Simulation summary

According to HSE06@PBE, MgZnHfSnO₆ (#146) (ε_[0001] = +2.4%, uniaxial) has a computed minimum direct band gap of 5.015 eV. At the r²SCAN level, K₂As₄S₇ (#15) (lattice parameters set to K₂Sb₄S₇ values) shows a reciprocal of the direction-averaged inverse hole effective mass of 2.312 mₑ. When unstrained Sb2Se3 (Pnma) is measured, the band gap is 1.2 eV (300 K). At the HSE06@PBE level, Sb₂Se₃ (#62) (+2.25% isotropic strain within the (100) plane) shows a computed bandgap energy of 1.28 eV. According to GGA-PBEsol, intermetallic Mg₂PdAg (#123) (+3.6% isotropic strain within the (110) plane) has a softest optical mode frequency at q = 0 (negative if unstable) of 81.19 cm-1. At the GGA-PBE level, the lead titanium tin oxide Pb₂TiSnO₆ (#25) shows a reciprocal of the direction-averaged inverse hole effective mass of 0.738 mₑ. When unstrained TiB (Pnma) is measured, the band gap is 0 eV (a metal, no gap). At the LDA level, B27-TiB (under biaxial strain of +1% in the (001) plane, other dimensions fixed) shows a computed bandgap energy of 0.00 eV. At the rev-vdW-DF2 level, Sn4C3Ge (R3m) shows a density of states within about 0.2 eV of the Fermi energy of 0.217 states/eV per atom. According to AM05, Sn₂Ge₂SeTe₃ (#8) (uniaxial strain ∥ [001]: +1.6%, transverse dimensions constant) has an average electron effective mass of 0.18 mₑ. According to HSEsol, the sodium scandium fluoride Na₃ScF₆ (#225) has a computed bandgap energy of 7.80 eV. According to r²SCAN, WIrO6 (P4/mmm) (+1.2% uniaxial strain along [001]) has a density of states within about 0.2 eV of the Fermi energy of 0.397 states/eV per atom, a ΔE vs. the undeformed cell of 3.310 meV per atom and an axial stress under uniaxial loading (tensile positive) of 6.628 GPa. According to GGA-PBEsol, VOF (#166) has a maximum local spin moment of 1.585 μB. According to MACE-MPA-0 (machine-learned potential), ordered Mg₀.₇₅Zn₀.₂₅O (#44) (ε_[100] = +2%, uniaxial) has an atomic volume of 11.4 Å3/atom.